Simulation summary

[r2SCAN+rVV10] Rh_5 on the α-cristobalite SiO2(101) surface, surface Cl concentration 4.9 nm⁻², most stable 3D or vertical isomer (remark: may include a change of the surface itself): minimum Rh-Rh interatomic distance in the cluster = 2.36 angstrom, minimum distance to surface O atoms = 2.18 angstrom, net Bader charge of the cluster = 0.16 e, cluster-projected net spin moment, Hirshfeld scheme = 2.9 Bohr magnetons, adhesion energy from a single-point free-cluster reference at the supported geometry (positive if bound) = 2.22 eV